[r2SCAN+rVV10] BeB2O4 (space group Iba2): energy of formation = -2.69 eV/atom